DFT results

magnesium iron palladium oxide (MgFe₂PdO₆) (R3, No. 146) by r2SCAN+U => largest local spin moment inside an integration sphere 3.92 Bohr magnetons
calcium palladium fluoride (CaPd₃F₉) (Cc, No. 9) by DFT-r2SCAN => largest local spin moment inside an integration sphere 1.23 Bohr magnetons, average spin splitting within 1 eV below the valence band maximum 0.015 eV, average spin splitting in the lowest 1 eV of unoccupied states 0.025 eV, energy of the lowest competing magnetic order relative to the lowest altermagnetic order 3.9 meV per magnetic atom
U2Mn3Si5 (P4/mnc) by DFT-r2SCAN => largest local spin moment inside an integration sphere 2.18 Bohr magnetons, average spin splitting within 1 eV below the valence band maximum 0.015 eV, average spin splitting in the lowest 1 eV of unoccupied states 0.023 eV, maximum current spin polarization 39 %, energy of the lowest competing magnetic order relative to the lowest altermagnetic order 0.5 meV per magnetic atom
gold vanadium telluride (AuVTe₄) (C2/m, No. 12) by r2SCAN+rVV10 => largest local spin moment inside an integration sphere 1.92 Bohr magnetons